Within r2SCAN, Sr2CdSbP (Cmc21) is found to have a total magnetic moment per atom of 0.00 μB/atom.
the zirconium copper silicide ZrCu6Si2 (P4/mmm, #123) was studied in r2SCAN, where its total magnetic moment per atom equals 0.00 μB/atom.